Calculated properties

TM predicts that cubic Ga₇Pd₃ [#229] (remark: doubtful) has a density of states within about 0.4 eV of the Fermi level of 0.271 states/eV per atom.